Simulation summary

r2SCAN gives Rh5 Te8 in P-3m1 a reflectance (λ = 450 nm) of 54 %, a reflectance (λ = 550 nm) of 50 %, a reflectance (λ = 633 nm) of 53 % and a reflectance (λ = 650 nm) of 54 %.
r2SCAN gives Sc6Si2Te3Se in C2/m a reflectance (λ = 450 nm) of 36 %, a reflectance (λ = 550 nm) of 36 %, a reflectance (λ = 633 nm) of 41 % and a reflectance (λ = 650 nm) of 42 %.
r2SCAN predicts that Ca2NiRhZn in Imm2 has a reflectance (λ = 450 nm) of 47 %, a reflectance (λ = 550 nm) of 50 %, a reflectance (λ = 633 nm) of 52 % and a reflectance (λ = 650 nm) of 52 %.
r2SCAN gives Zr6IrZn5 in Cmmm a reflectance (λ = 450 nm) of 52 %, a reflectance (λ = 550 nm) of 57 %, a reflectance (λ = 633 nm) of 56 % and a reflectance (λ = 650 nm) of 56 %.
r2SCAN predicts that Sc3Co2Ge7 in Cmmm has a reflectance (λ = 450 nm) of 57 %, a reflectance (λ = 550 nm) of 56 %, a reflectance (λ = 633 nm) of 58 % and a reflectance (λ = 650 nm) of 58 %.
r2SCAN gives Al1 Ga2 Zn4 in R-3m a reflectance (λ = 450 nm) of 89 %, a reflectance (λ = 550 nm) of 88 %, a reflectance (λ = 633 nm) of 88 % and a reflectance (λ = 650 nm) of 88 %.
r2SCAN predicts that Au6 Cu5 Ga1 in Immm has a reflectance (λ = 450 nm) of 49 %, a reflectance (λ = 550 nm) of 66 %, a reflectance (λ = 633 nm) of 81 % and a reflectance (λ = 650 nm) of 84 %.
r2SCAN gives Cu6 Sn1 Zn1 in P-6m2 a reflectance (λ = 450 nm) of 52 %, a reflectance (λ = 550 nm) of 55 %, a reflectance (λ = 633 nm) of 78 % and a reflectance (λ = 650 nm) of 81 %.
r2SCAN predicts that B1 Ir2 Rh4 Sc2 in I4/mmm has a reflectance (λ = 450 nm) of 56 %, a reflectance (λ = 550 nm) of 47 %, a reflectance (λ = 633 nm) of 48 % and a reflectance (λ = 650 nm) of 51 %.
r2SCAN gives Ba2 Ir4 Sb1 Sn3 in P-4m2 a reflectance (λ = 450 nm) of 45 %, a reflectance (λ = 550 nm) of 49 %, a reflectance (λ = 633 nm) of 53 % and a reflectance (λ = 650 nm) of 54 %.
r2SCAN predicts that Ir2 La3 Sn4 in C2/m has a reflectance (λ = 450 nm) of 46 %, a reflectance (λ = 550 nm) of 46 %, a reflectance (λ = 633 nm) of 48 % and a reflectance (λ = 650 nm) of 49 %.
r2SCAN predicts that Mo5 Nb5 V2 in C2/m has a reflectance (λ = 450 nm) of 60 %, a reflectance (λ = 550 nm) of 61 %, a reflectance (λ = 633 nm) of 61 % and a reflectance (λ = 650 nm) of 62 %.
r2SCAN predicts that MoSb2Se in P21/c has a reflectance (λ = 450 nm) of 47 %, a reflectance (λ = 550 nm) of 49 %, a reflectance (λ = 633 nm) of 47 % and a reflectance (λ = 650 nm) of 46 %.
r2SCAN gives Cu1 La1 Ni3 Zn1 in P2/m a reflectance (λ = 450 nm) of 56 %, a reflectance (λ = 550 nm) of 61 %, a reflectance (λ = 633 nm) of 63 % and a reflectance (λ = 650 nm) of 64 %.
r2SCAN predicts that Al1 Sn2 Y2 in Immm has a reflectance (λ = 450 nm) of 51 %, a reflectance (λ = 550 nm) of 49 %, a reflectance (λ = 633 nm) of 52 % and a reflectance (λ = 650 nm) of 53 %.
r2SCAN gives P1 Rh1 Y2 in Amm2 a reflectance (λ = 450 nm) of 46 %, a reflectance (λ = 550 nm) of 47 %, a reflectance (λ = 633 nm) of 46 % and a reflectance (λ = 650 nm) of 46 %.
r2SCAN predicts that Mg6Rh5Pt in Immm has a reflectance (λ = 450 nm) of 54 %, a reflectance (λ = 550 nm) of 58 %, a reflectance (λ = 633 nm) of 59 % and a reflectance (λ = 650 nm) of 59 %.
r2SCAN gives Ag1 Au1 Nb2 S4 in P-3m1 a reflectance (λ = 450 nm) of 30 %, a reflectance (λ = 550 nm) of 36 %, a reflectance (λ = 633 nm) of 42 % and a reflectance (λ = 650 nm) of 43 %.
r2SCAN gives CoRhTe6 in R-3 a reflectance (λ = 450 nm) of 62 %, a reflectance (λ = 550 nm) of 62 %, a reflectance (λ = 633 nm) of 61 % and a reflectance (λ = 650 nm) of 61 %.
r2SCAN gives Ga3Al in I4/mmm a reflectance (λ = 450 nm) of 94 %, a reflectance (λ = 550 nm) of 94 %, a reflectance (λ = 633 nm) of 94 % and a reflectance (λ = 650 nm) of 94 %.
r2SCAN gives In1 Mg1 Rh1 Ti1 in P4mm a reflectance (λ = 450 nm) of 55 %, a reflectance (λ = 550 nm) of 51 %, a reflectance (λ = 633 nm) of 51 % and a reflectance (λ = 650 nm) of 51 %.
r2SCAN predicts that NiRh5S8 in F-43m has a reflectance (λ = 450 nm) of 48 %, a reflectance (λ = 550 nm) of 47 %, a reflectance (λ = 633 nm) of 44 % and a reflectance (λ = 650 nm) of 44 %.
r2SCAN gives Ca3 Ga1 Zn3 in C2/m a reflectance (λ = 450 nm) of 53 %, a reflectance (λ = 550 nm) of 60 %, a reflectance (λ = 633 nm) of 65 % and a reflectance (λ = 650 nm) of 66 %.
r2SCAN predicts that Ga7 Ti3 in C2/m has a reflectance (λ = 450 nm) of 51 %, a reflectance (λ = 550 nm) of 54 %, a reflectance (λ = 633 nm) of 55 % and a reflectance (λ = 650 nm) of 56 %.